Calculations on rhombohedral Y₃IrO₆ in R3̄, #148 with r2SCAN with HSE06 band edges (remark: only lower bounds) yield a p type limit above valence band of -1.20 eV and a n type limit below conduction band of 2.70 eV.
Calculations on loellingite iron diarsenide(0 1 0) surface (As termination above Fe) with DFT (r2SCAN) yield a filled surface states above valence top of 0.39 eV and a tensile surface stress averaged over directions of 1.0 N/m.
With DFT (r2SCAN), we obtain for monoclinic Sc₂Cu₂Zn₃(0 1 0) surface in C2/m, #12 (Sc₂Cu₂Zn₃ termination above Sc₂Cu₂Zn₃) a tensile surface stress averaged over directions of 0.7 N/m.
With hybrid DFT (HSE06), we obtain for a H-site vacancy (V_H) in orthorhombic Cs₄Mg₃H₁₀ in Cmce, #64 (8f site at (0, 0.26, 0.35)) a transition level above valence band (+1/0) of 2.75 eV, a transition level below conduction band (+1/0) of 1.52 eV, a transition level above valence band (0/-1) of 3.81 eV and a transition level below conduction band (0/-1) of 0.46 eV.